At the r²SCAN level, TiW3 (Immm) shows a mean Ti on-site force constant of 199 N/m and a mean W on-site force constant of 272 N/m.